Compound; Symmetry; Theory; Magnetization M [μ_B/atom]
orthorhombic bismuth metasilicate; #36; r²SCAN+rVV10; 0.00
NiCuSr2N2; #11; r²SCAN; 0.00